First-principles data

| Formula | Space group | System | Functional | Remark | Result |
|---|---|---|---|---|---|
| InP | - | +1.5% biaxial strain in the (111) plane, other dimensions held | Vashishta (force field) | - | energy relative to the unstrained structure 5.736 meV per atom; ⟨σ_∥⟩ (tension positive) 2.332 GPa |
| gamma-CuTi | P4/nmm | +1% biaxial strain in the (001) plane | EAM (force field) | - | energy relative to the unstrained structure 0.689 meV per atom; ⟨σ_∥⟩ (tension positive) 0.740 GPa |
| B3 ZnO | - | +1.2% biaxial strain in the (001) plane | DFT (PBEsol) | - | energy relative to the unstrained structure 0.950 meV per atom; ⟨σ_∥⟩ (tension positive) 1.121 GPa |
| GaInN₂ | R3̄m | -3% biaxial strain in the (0001) plane, other dimensions held | DFT (PBEsol) | - | energy relative to the unstrained structure 33.64 meV per atom; ⟨σ_∥⟩ (tension positive) -17.38 GPa |
| fluorite-type SrCl₂ | - | +3% biaxial strain in the (001) plane, other dimensions held | DFT (LDA) | - | energy relative to the unstrained structure 15.08 meV per atom; ⟨σ_∥⟩ (tension positive) 2.821 GPa |
| cubic Li₂S | - | -3% uniaxial strain along [111] | DFT (PBE) | - | energy relative to the unstrained structure 3.585 meV per atom; axial stress under uniaxial loading (tensile positive) -2.494 GPa |
| silver subfluoride (Ag₂F) | - | -1% uniaxial strain along [1-100] | MACE-MPA-0 (machine-learned potential) | - | energy relative to the unstrained structure 0.264 meV per atom; axial stress under uniaxial loading (tensile positive) -0.544 GPa |
| sphalerite-type CdSe | - | +2.4% biaxial strain in the (001) plane, other dimensions held | vdW-DF-cx | - | energy relative to the unstrained structure 11.01 meV per atom; ⟨σ_∥⟩ (tension positive) 2.380 GPa |
| rutile IrO₂ | - | -2.25% biaxial strain in the (100) plane | MACE-MPA-0 (machine-learned potential) | - | energy relative to the unstrained structure 8.292 meV per atom; ⟨σ_∥⟩ (tension positive) -5.215 GPa |
| cubic BP | - | -3% uniaxial strain along [111] | revPBE | - | energy relative to the unstrained structure 13.88 meV per atom; axial stress under uniaxial loading (tensile positive) -12.79 GPa |
| zinc-blende AlAs | F-43m | +3% uniaxial strain along [001] | DFT (LDA) | - | energy relative to the unstrained structure 5.005 meV per atom; axial stress under uniaxial loading (tensile positive) 2.476 GPa |
| GaAs | - | -0.5% uniaxial strain along [110] | GFN1-xTB (tight binding) | - | energy relative to the unstrained structure 0.156 meV per atom; axial stress under uniaxial loading (tensile positive) -0.402 GPa |
| WC-type MoP | - | +0.8% uniaxial strain along [0001] | PET-OMAD-S (machine-learned potential) | - | energy relative to the unstrained structure 0.769 meV per atom; axial stress under uniaxial loading (tensile positive) 2.158 GPa |
| Al₂GaP₃ | I4̄m2 | +1.6% uniaxial strain along [001], other dimensions held | PET-OMat-S (machine-learned potential) | - | energy relative to the unstrained structure 2.038 meV per atom; axial stress under uniaxial loading (tensile positive) 1.956 GPa |
| tetragonal SrC₂ | - | +2% uniaxial strain along [110] | TPSS | - | energy relative to the unstrained structure 1.846 meV per atom; axial stress under uniaxial loading (tensile positive) 1.546 GPa |
| CdTe | - | +2.25% biaxial strain in the (111) plane, other dimensions held | Stillinger-Weber (force field) | - | energy relative to the unstrained structure 7.138 meV per atom; ⟨σ_∥⟩ (tension positive) 1.420 GPa |
| AuCu3-type YIn3 | Pm-3m | +1% biaxial strain in the (001) plane | PET-MAD-S 1.6 (machine-learned potential) | - | energy relative to the unstrained structure 1.222 meV per atom; ⟨σ_∥⟩ (tension positive) 0.792 GPa |
| CsCl-type AlCo | - | +1.6% biaxial strain in the (001) plane, other dimensions held | EAM (force field) | - | energy relative to the unstrained structure 5.000 meV per atom; ⟨σ_∥⟩ (tension positive) 3.531 GPa |
| cubic diamond (C) | - | -1% biaxial strain in the (001) plane | PBE+D3(BJ) | - | energy relative to the unstrained structure 4.096 meV per atom; ⟨σ_∥⟩ (tension positive) -11.70 GPa |
| GaP | - | +1% biaxial strain in the (001) plane | GFN1-xTB (tight binding) | - | energy relative to the unstrained structure 1.467 meV per atom; ⟨σ_∥⟩ (tension positive) 1.058 GPa |
| hcp Li | P6₃/mmc | +3% uniaxial strain along [0001], other dimensions held | revPBE+D3(BJ) | doubtful: the k-mesh, or the interpolation on it, may be too coarse | energy relative to the unstrained structure 1.498 meV per atom; axial stress under uniaxial loading (tensile positive) 1.251 GPa |
| MgZnO2 | P3m1 | +1.5% uniaxial strain along [0001] | rigid-ion Morse (force field) | - | energy relative to the unstrained structure 0.627 meV per atom; axial stress under uniaxial loading (tensile positive) 1.201 GPa |
| Al₂BP₃ | P3m1 | -2.4% biaxial strain in the (0001) plane, other dimensions held | DFT (PBEsol) | - | energy relative to the unstrained structure 14.55 meV per atom; ⟨σ_∥⟩ (tension positive) -5.819 GPa |
| rutile-type SiO₂ | - | +1% uniaxial strain along [100] | BKS (force field) | - | energy relative to the unstrained structure 1.220 meV per atom; axial stress under uniaxial loading (tensile positive) 5.138 GPa |
| cuprite Cu₂O | - | +1.5% biaxial strain in the (001) plane, other dimensions held | DFT (PBEsol) | - | energy relative to the unstrained structure 4.172 meV per atom; ⟨σ_∥⟩ (tension positive) 3.714 GPa |
| GaSb | - | -0.75% biaxial strain in the (110) plane | PET-OMAD-S (machine-learned potential) | - | energy relative to the unstrained structure 1.012 meV per atom; ⟨σ_∥⟩ (tension positive) -0.750 GPa |
| B11 ZrAg | P4/nmm | +2.4% uniaxial strain along [110] | PET-MAD-S 1.6 (machine-learned potential) | - | energy relative to the unstrained structure 4.568 meV per atom; axial stress under uniaxial loading (tensile positive) 3.086 GPa |
| AlGaN₂ | R3m | +1% uniaxial strain along [1-100] | DFT (PBE) | - | energy relative to the unstrained structure 0.980 meV per atom; axial stress under uniaxial loading (tensile positive) 2.892 GPa |
| wurtzite ZnS | P63mc | +0.8% uniaxial strain along [0001] | DFT (PBE) | - | energy relative to the unstrained structure 0.448 meV per atom; axial stress under uniaxial loading (tensile positive) 0.947 GPa |
| B2 MgLa | Pm-3m | -2% uniaxial strain along [001] | PET-OMat-S (machine-learned potential) | - | energy relative to the unstrained structure 0.508 meV per atom; axial stress under uniaxial loading (tensile positive) -0.257 GPa |
| ZnSiN₂ | R3̄m | -1.6% biaxial strain in the (0001) plane | PET-OMAD-S (machine-learned potential) | - | energy relative to the unstrained structure 8.342 meV per atom; ⟨σ_∥⟩ (tension positive) -10.08 GPa |
| B1 PbSe | - | +3.6% uniaxial strain along [001], other dimensions held | PET-OMat-S (machine-learned potential) | - | energy relative to the unstrained structure 11.16 meV per atom; axial stress under uniaxial loading (tensile positive) 3.110 GPa |